Computed values

Calculations on diffusion of Si-site As via Si vacancies in c-Si (path: the lowest for long-range travel, charge -1) with r²SCAN (remark: a change of spin could lower the barrier) yield a diffusion barrier of 1.37 eV.

With r²SCAN, we obtain for Mg diffusing by the vacancy mechanism in TiAl3 [I4/mmm, tetragonal] (on Al's site, paired with a vacancy of Al) (remark: not checked against measurements; an upper bound; activation energies built on it missed their lab check) an in-plane migration barrier, (001) plane of 1.40 eV, an upper bound on the 3D migration barrier of 1.88 eV and a maximum saddle-point energy of the dopant-moving jumps, with the lowest dopant–vacancy pair as zero of 1.07 eV.

With RPBE, we obtain for migration of the Ti vacancy in alpha-Ti [P63/mmc, hexagonal] (path: a nearest-neighbour hop in the basal plane) a diffusion barrier of 0.60 eV.

With GGA-PBEsol, we obtain for interstitial Nb (Nb_i) in NbSi2 [P6222, hexagonal] (remark: the same calculation in r2SCAN missed its lab check on diffusion in compounds) an activation energy for migration along [001] of 0.94 eV and a c-axis diffusion activation energy Q, E_f + E_m, stoichiometric composition at 300 °C of 6.82 eV.

With r²SCAN, we obtain for Rh diffusing by the vacancy mechanism in TiSi2 [Fddd, orthorhombic] (on Ti's site, paired with a vacancy of Ti, axes a < b < c) (remark: not checked against measurements; an upper bound; activation energies built on it missed their lab check) an activation energy for migration in the [1-10] direction of 4.02 eV, an upper bound on the migration barrier within the (001) plane of 4.23 eV, an upper bound on the 3D migration barrier of 4.35 eV and a maximum saddle-point energy of the dopant-moving jumps, with the lowest dopant–vacancy pair as zero of 3.68 eV.

Calculations on interstitial Co (Co_i) diffusion in ordered Hf0.5Zr0.5O2 [Pc, monoclinic] (an ordered alloy, path: the lowest for long-range travel along one line, charge 0) with r²SCAN (remark: not checked against measurements) yield a diffusion barrier of 1.67 eV.

Calculations on Ru diffusing by the vacancy mechanism in Nb [Im-3m, cubic] (on Nb's site, paired with a vacancy of Nb) with RPBE on r2SCAN geometries (remark: not checked against measurements) yield a migration energy for three-dimensional diffusion of 1.59 eV, a maximum saddle-point energy of the dopant-moving jumps, with the lowest dopant–vacancy pair as zero of 1.59 eV and a vacancy–solute binding energy, positive for attraction of 0.21 eV.

With HSE06 on r2SCAN geometries, we obtain for Mo diffusing by the vacancy mechanism in TiN [Fm-3m, cubic] (on Ti's site, paired with a vacancy of Ti) (remark: not checked against measurements; a hybrid on so coarse a k-mesh is unreliable in a metal; activation energies built on it missed their lab check) a migration energy for three-dimensional diffusion of 4.28 eV and a maximum saddle-point energy of the dopant-moving jumps, with the lowest dopant–vacancy pair as zero of 4.28 eV.

With PBEsol on r2SCAN geometries, we obtain for Zr migration by the vacancy mechanism in NiAl [Pm-3m] (on Al's site, paired with a vacancy of Al) (remark: not checked against measurements; an upper bound; activation energies built on it missed their lab check) a migration energy for three-dimensional diffusion of 2.19 eV and a maximum saddle-point energy of the dopant-moving jumps, with the lowest dopant–vacancy pair as zero of 1.14 eV.

Calculations on Ta diffusing by the vacancy mechanism in RuAl [Pm-3m, cubic] (on Al's site, paired with a vacancy of Al) with RPBE on r2SCAN geometries (remark: not checked against measurements; activation energies built on it missed their lab check) yield a migration energy for three-dimensional diffusion of 3.74 eV and a maximum saddle-point energy of the dopant-moving jumps, with the lowest dopant–vacancy pair as zero of 3.74 eV.

Calculations on Pt diffusing by the vacancy mechanism in WSi2 [I4/mmm, tetragonal] (on W's site, paired with a vacancy of W) with PBEsol on r2SCAN geometries (remark: not checked against measurements; an upper bound; activation energies built on it missed their lab check) yield an in-plane migration barrier, (001) plane of 6.64 eV, an upper bound on the 3D migration barrier of 7.60 eV and a maximum saddle-point energy of the dopant-moving jumps, with the lowest dopant–vacancy pair as zero of 3.05 eV.

Calculations on interstitial Li (Li_i) diffusion in NiSi [Pnma, orthorhombic] (axes b < a < c) with optB86b-vdW on r2SCAN geometries (remark: not checked against measurements) yield an activation energy for migration in the [010] direction of 1.30 eV, an in-plane migration barrier, (100) plane of 1.35 eV, a migration energy for three-dimensional diffusion of 1.52 eV and a highest saddle-point energy along the Li diffusion path relative to bulk Li of 2.78 eV.

Calculations on substitutional Si on the Ti sublattice paired with a single Ti vacancy in Ti5Si3 [P63/mcm, hexagonal] with RPBE (remark: the same calculation in r2SCAN missed its lab check on diffusion in compounds; a lower path may exist; uses lower magnetic states in which it wasn't relaxed) yield an activation energy for migration within the ab plane of 2.67 eV, a basal-plane diffusion activation energy Q, E_f + E_m, stoichiometric composition at 300 °C of 8.34 eV, a diffusion barrier within the basal plane with the lowest metastable state along the pathway as the energy zero of 2.57 eV, an activation energy for migration along [001] of 1.63 eV and a c-axis diffusion activation energy Q, E_f + E_m, stoichiometric composition at 300 °C of 7.30 eV.

With RPBE on r2SCAN geometries, we obtain for Cu migration by the vacancy mechanism in Ta [Im-3m] (on Ta's site, paired with a vacancy of Ta) (remark: not checked against measurements) a migration energy for three-dimensional diffusion of 0.98 eV, a maximum saddle-point energy of the dopant-moving jumps, with the lowest dopant–vacancy pair as zero of 0.98 eV and a vacancy–solute binding energy, positive for attraction of 0.37 eV.

Calculations on diffusion of In-site Zr via In vacancies in c-In2O3 (path: the lowest for long-range travel, charge -2) with r²SCAN (remark: not checked against measurements) yield a diffusion barrier of 2.72 eV.

With GGA-PBEsol, we obtain for diffusion of the Co vacancy in bulk B20 CoSi (remark: the same calculation in r2SCAN missed its lab check; the saddle's electronic state is unsure) a migration barrier E_m of 3.30 eV.